Computed values

A F interstitial defect in rutile germanium(IV) oxide (P42/mnm, No. 136) was studied in DFT-r2SCAN, where its nearest-neighbour F–Ge distance, charge state +1 equals 1.87 angstrom and its nearest-neighbour F–O distance, charge state -1 equals 2.13 angstrom.

Within r2SCAN+rVV10, a F substitutional on Se in cristobalite-like germanium(IV) selenide (I-42d, No. 122) is found to have a nearest-neighbour F–Ge distance, charge state +1 of 2.01 angstrom, a displacement of F from the lattice site in charge state +1 of 0.97 angstrom, a nearest-neighbour F–Ge distance, charge state 0 of 1.78 angstrom, a displacement of F from the lattice site in charge state 0 of 0.90 angstrom, a nearest-neighbour F–Ge distance, charge state -1 of 1.77 angstrom and a displacement of F from the lattice site in charge state -1 of 1.09 angstrom.

A F interstitial defect in triclinic ordered GeSe0.75S0.25 (P-1, No. 2) (an ordered alloy) was studied in r2SCAN+rVV10, where its nearest-neighbour F–Ge distance, charge state +1 equals 1.79 angstrom and its nearest-neighbour F–Ge distance, charge state -1 equals 2.19 angstrom.